First-principles data

DSH gives a Mg_{i}⁰ center in orthorhombic MgCd2SnO4 (Amm2) (supercell size: 32 atoms) (remark: doubtful: a label or description may not fit the structure that was computed) a computed width of the largest electronic gap close to EF of 0.581 eV.

PBEsol gives a Zr_{Nb} center (next to 4 Nb and 8 Pt) in tetragonal Nb4RhPt3 (P4/mmm) (1 out of 16) a DOS near EF (about ±0.4 eV) of 0.692 states/eV per atom.

r2SCAN gives cubic Hf4Ni7PdSn4 (P-43m) a formation energy from the elements of -0.49 eV per atom.

r²SCAN+SOC gives a Ga_{Al} center in gamma′-Pt3Al (1 out of 8) a DOS near EF (about ±0.4 eV) of 0.565 states/eV per atom.

PBEsol gives the (0001) facet of hexagonal AmCl3 (P63/m) (8.2 Å thick film) (remark: doubtful) an electron work function of 6.07 eV.

LDA predicts that the (110) facet of tetragonal Pt2PdCu3 (P4/mmm) (5.8 Å thick film) has an electron work function of 5.51 eV.

rMS-RPBEl predicts that ScAl4As3Se3 (Pmm2) has a volume per atom of 26.4 Å³/atom.

r2SCAN predicts that the (10-10) facet of trigonal SrPb2Te3 (P-3m1) (11.9 Å thick film) has an ionisation energy of 4.90 eV.

r²SCAN+D3(BJ) gives trigonal NbW3S7Te (P3m1) a unit cell dimension a of 3.249 Å and a unit cell dimension c of 25.09 Å.

LDA gives Nb3CoBi (P21/m) a DOS near EF (about ±0.4 eV) of 0.820 states/eV per atom.

optB88-vdW gives rhombohedral FePt2Ni2 (R3m) a magnetic moment per atom of 0.92 Bohr magnetons per atom.

HSE06 gives the (110) surface of CaTi2Ir3 (P4/mmm) (8.6 Å film) (remark: doubtful: it includes the strain energy of another functional's geometry) a surface energy per unit area of 1.96 J/m2.

MS1 predicts that Hf substituting for V (site 1 of 2) in monoclinic InVO4 (C2/m) (1 in 4) (remark: doubtful: it includes the strain energy of another functional's geometry) has a ΔE_sub of -0.54 eV.

PBEsol+D3 predicts that rhombohedral InGa2P3 (R3) has a computed width of the largest electronic gap close to EF of 0.908 eV and a computed HOMO-LUMO gap of 0.908 eV.

HSE06 predicts that the (001) facet of tetragonal MgNi4As2 (P42/mnm) (5.5 Å thick film) has a computed band gap Eg of 0.00 eV.

SevenNet-0 (machine-learned potential) gives the (11-20) facet of trigonal HfNbInC (P-3m1) (4.8 Å thick film) a surface energy per unit area of 1.81 J/m2.

r²SCAN+D3(BJ)-ATM predicts that the (010) facet of monoclinic BaAs3 (P21/c) (11.7 Å thick film) has an electron work function of 3.97 eV.

PBEsol predicts that a S_{Cl}⁰ center (next to 2 Gd) in monoclinic Gd2SCl4 (C2/c) (28-atom cell, μi = μi(pure element)) has a defect formation enthalpy ΔHf of 2.67 eV.

r2SCAN gives Cd substituting for In (4-fold site) in Sr2Pd2In3 (C2/m) (1 in 12) a ΔE_sub of 0.37 eV.

SevenNet-0 (machine-learned potential) gives orthorhombic Ta3HfO8 (Pmmm) an elastic-constant Debye temperature TD of 374.2 K.

MACE-MPA-0 (machine-learned potential) gives the (100) facet of monoclinic Ni4Au2Sn7 (C2/m) (19.7 Å thick film) a surface energy per unit area of 0.72 J/m2.

rev-vdW-DF2 gives the (100) facet of tetragonal CaScPt2Al (I-4m2) (8.3 Å thick film) (remark: doubtful: it includes the strain energy of another functional's geometry) a surface energy per unit area of 1.31 J/m2.

rev-vdW-DF2 gives a Zn_{Al} center (site 3 of 3) in tetragonal Y2RhAl8 (P4/mmm) (doped with 12.5% zinc) a DOS near EF (about ±0.4 eV) of 0.299 states/eV per atom.

r2SCAN predicts that the (001) facet of orthorhombic Sc5Si2Te2 (Cmce) (10.8 Å thick film) has a DOS near EF (about ±0.2 eV) of 0.933 states/eV per atom.

r2SCAN predicts that triclinic ordered SrTe0.75Se1.25 (P1) has a ρ_calc of 4.832 g/cc, a nearest-neighbor distance averaged over all atoms of 2.790 Å, a unit cell dimension a of 4.892 Å, a b lattice parameter of 9.126 Å, a unit cell dimension c of 9.623 Å and a ⟨dNN⟩ for Se of 2.560 Å.

BEEF-vdW gives the (110) facet of tetragonal Sc3NiZn2 (P4/mmm) (9.1 Å thick film) an electron work function of 3.81 eV.

SevenNet-0 (machine-learned potential) gives a neutral Ga vacancy in RuCoGa2 (Fm-3m) (32-atom cell, from the pure elements) a defect formation enthalpy ΔHf of 2.42 eV.

LDA gives a Ga_{Au}⁰ center in orthorhombic TiAuZnGa (Pmmm) (32-atom cell, μi = μi(pure element)) (remark: doubtful: it includes the strain energy of another functional's geometry) a defect formation enthalpy ΔHf of -0.26 eV.

r²SCAN+rVV10 gives trigonal FeNiTe (P-3m1) a bulk elastic modulus of 53 GPa.

r²SCAN+SOC gives the (010) facet of monoclinic Ag2AlTe3 (Cc) (13.3 Å thick film) a DOS near EF (about ±0.2 eV) of 0.596 states/eV per atom.

HSE12 gives the (0001) facet of rhombohedral MgMn2F6 (R-3) (20.3 Å thick film) (remark: doubtful: the cell's symmetry or starting geometry may have kept it from a lower structure) an EA of 3.66 eV.

PBEsol gives the (11-20) facet of rhombohedral BaSr2Cu (R-3m) (10.9 Å thick film) a DOS near EF (about ±0.2 eV) of 1.332 states/eV per atom.